| crystal | space group | case | method | bulk modulus [GPa] |
|---|---|---|---|---|
| Eu₂STe | P4/mmm, No. 123 | - | MACE-MPA-0 (machine-learned potential) | 42 |
| NiCo₅Te₈ | F4̄3m, No. 216 | - | MACE-MPA-0 (machine-learned potential) | 89 |
| TiAl₂N₃ | Cmmm, No. 65 | - | MACE-MPA-0 (machine-learned potential) | 238 |
| AuAg₂RbS₂ | C2/c, No. 15 | - | MACE-MPA-0 (machine-learned potential) | 11 |
| Ru₂ReY₂ | Immm, No. 71 | - | r2SCAN | 149 |
| Hf₂CaKO₆ | Cmmm, No. 65 | - | SevenNet-0 (machine-learned potential) | 130 |
| HgCd₄O₅ | I4/m, No. 87 | - | MACE-MPA-0 (machine-learned potential) | 119 |
| InYOSe₂ | P4/nmm, No. 129 | - | r2SCAN | 78 |
| Ag₂Ni₇ | P6̄2m, No. 189 | lattice parameters set to Ni₇Cu₂ values | PBEsol | 322 |
| RbCs₃OI₂ | Immm, No. 71 | - | PBEsol | 11 |
| Mg₂Pb₄Se₅Te | P3̄m1, No. 164 | lattice parameters set to Pb₄Cd₂Se₅Te values | PET-OMat-S (machine-learned potential) | 42 |
| Zr₂HfN₂ | Immm, No. 71 | - | r2SCAN | 200 |